Crystal	Symmetry	System	Functional	Result
AuSnSb$_2$	Cmmm	-	DFT (r2SCAN)	lattice parameter along the a axis 5.953 angstrom; b-axis lattice constant 8.296 angstrom; cell length c 4.179 angstrom; ρ 8.999 g/cm^3; average nearest-neighbor distance 2.842 angstrom; min. internuclear distance 2.798 angstrom
NiCuAl(010) surface	Cmcm	11.7-Å-thick slab	DFT (r2SCAN)	surface formation energy 2.12 J/m^2
TiHf5Zr3	P-62m	-	PET-OMAD-S (machine-learned potential)	volume per atom 21.1 Å^3/atom
ZrTi3Pt4Si4	Pm	neutral Zr-on-Pt antisite (site 2 of 4), 24-atom cell	hybrid DFT (HSE06)	density of states within about 0.4 eV of the Fermi energy 0.329 states/eV per atom